DFT results

compound & symmetry & system & theory & remark & result \\
\hline
NiAg3 & P4/mmm & - & EAM (force field) & - & volume 15.9 A^3/atom \\
CsRbLi2Zn2S4 & C2 & - & mBEEF & - & volume 23.2 A^3/atom \\
Zn$_{4}$CaSe$_{5}$ & I$\bar{4}$m2, No. 119 & - & HISS & - & computed direct gap E$_{g}$,dir 2.829 eV \\
KBeSb & P-6m2 & - & DFT (PBEsol) & doubtful & average high-frequency dielectric constant 7.835; mean long-wavelength refractive index 2.799 \\
Nb$_{3}$SeS$_{8}$ & C2/m, No. 12 & - & rSCAN & - & mean density of states in a window of roughly ±0.4 eV centred on E$_{F}$ 0.524 states/eV per atom \\
cubic strontium ferrate(IV) & - & +1.5% strain applied along the [001] axis & HISS & - & volume 11.2 A^3/atom \\
Co$_{3}$Ge & Pm$\bar{3}$m, No. 221 & - & r2SCAN meta-GGA & - & magnetic moment per atom 1.20 μ_B/atom \\
InAlAsSb & P3m1 & - & DFT (PBEsol) & - & formation energy from the elements -0.17 eV/atom \\
Sc4HfCu & P4/mmm & - & HSE06 hybrid DFT & - & computed band-gap energy 0.00 eV \\
SnZnTi$_{2}$ & I4/mmm, No. 139 & - & rev-vdW-DF2 & - & volume 17.0 A^3/atom \\
scandium arsenate & I4$_{1}$/a, No. 88 & - & optB88-vdW & - & formation energy from the elements -2.48 eV/atom \\
MgTa2O5 & Cmcm & - & r2SCAN meta-GGA & - & formation energy from the elements -2.65 eV/atom \\